* FeMn4Ni4 (I4/mmm): PET-OMat-S (machine-learned potential) (remark: not the ground state; without LO-TO splitting) highest Γ-point phonon frequency 273 cm^-1